compound; space group; system; functional; remark; result
MgAl2O4 spinel; Fd-3m; Sr on Mg's site; DD-RSH-CAM; -; "nearest-neighbor Sr-O distance (charge state +2) 2.22 angstrom; Sr dopant offset from the lattice site at q = +2 0.39 angstrom; nearest-neighbor Sr-O distance (charge state +1) 2.18 angstrom; Sr dopant offset from the lattice site at q = +1 0.08 angstrom; nearest-neighbor Sr-O distance (charge state 0) 2.17 angstrom; Sr dopant offset from the lattice site at q = 0 0.01 angstrom"
alpha-TeO₂; P4₁2₁2; point defect Sr_{Te}; HSE; this charge state isn't settled; "nearest-neighbor Sr-O distance (charge state 0) 2.39 angstrom; Sr dopant offset from the lattice site at q = 0 0.62 angstrom; nearest-neighbor Sr-O distance (charge state -2) 2.41 angstrom; Sr dopant offset from the lattice site at q = -2 0.56 angstrom"